Calculated properties

At the PET-OMAD-S (machine-learned potential) level, a (10-10)-oriented surface of PdPtGe [P63mc] (3.5-Å-thick slab) shows a surface formation energy of 1.67 J m-2.

At the HSE06 hybrid DFT level, a (10-10)-oriented surface of Pd3AgCu2 [P-3m1] (9.4-Å-thick slab) (remark: doubtful) shows a vacuum work function of 4.74 eV.

At the r2SCAN+rVV10 level, a neutral vacant ruthenium site in RuCo4Ni2 [I4mm] (35 atoms/cell) shows an average DOS within approximately ±0.4 eV of the Fermi level of 0.922 states/eV per atom, a spin polarisation near the Fermi level of -54.98 %, a net magnetic moment of the simulation cell (spin only) of 49.93 μB and a maximum site-projected spin moment of 2.113 μB.

According to DFT (PBEsol), a (110) film of Pd8In (about 12 Å thick ({100} on the underlying cubic axes), with Ni for the outermost Pd) has an average nearest-neighbor distance of 2.611 Å, a thickness t measured between outermost atomic centres of 9.296 Å and a distance from a substituted site to the nearest host atom in the film of 2.525 Å.

According to r2SCAN meta-GGA, a sheet of BiSb2Te4 [R-3m] (1L) (remark: doubtful) has an average DOS within approximately ±0.2 eV of the Fermi level of 0.535 states/eV per atom.

At the r2SCAN meta-GGA level, Lu substituting for Sr (9-fold site) in Sr2BN2F [Pnma] (1 in 16) shows a cell length a of 9.687 Å, a lattice constant b of 3.908 Å, a unit cell dimension c of 10.30 Å, a mean distance between the dopant and its 9 nearest neighbours of 2.502 Å and a volume change per atom of -0.755 %.

According to HISS, a neutral vacant barium site in BaPt2P2 [I4/mmm] (25 atoms/cell) has an average DOS within approximately ±0.4 eV of the Fermi level of 0.185 states/eV per atom.

According to MACE-MPA-0 (machine-learned potential), Cs2AcBiTe4 [P2/m] has a Voigt–Reuss–Hill shear modulus of 12.99 GPa, a Hill-averaged Young's modulus of 32.75 GPa, a highest zone-center phonon frequency of the computed cell of 125.7 cm-1, a Hill-averaged Poisson ratio of 0.261, an isotropic aggregate V_P of 2.656 km/s and a polycrystalline transverse sound velocity of 1.512 km/s.

At the SevenNet-0 (machine-learned potential) level, Ba4ZnHgAsP3 [P1] shows a Voigt–Reuss–Hill shear modulus of 13.56 GPa, a Hill-averaged Young's modulus of 35.46 GPa, a highest zone-center phonon frequency of the computed cell of 256.7 cm-1, an alloy formation enthalpy from the P1 parent compounds Ba4Hg2AsP3 and Ba4Zn2AsP3 of -0.489 meV/atom, a Hill-averaged Poisson ratio of 0.308 and an isotropic aggregate V_P of 3.120 km/s.

According to DFT-LDA, Sc3CoCu2 [Cmmm] has a magnetic moment per atom of 0.00 Bohr magnetons per atom.

At the r2SCAN+D3(BJ)-ATM level, TiMo3S4Se2Te2 [Cm] shows an average DOS within approximately ±0.4 eV of the Fermi level of 0.424 states/eV per atom.

According to BEEF-vdW, a substitutional tellurium impurity at the chlorine site (site 1 of 3) in ordered RuCl2.5Br0.5 [Amm2] (sublattice concentration 1/20) has an average DOS within approximately ±0.4 eV of the Fermi level of 0.691 states/eV per atom.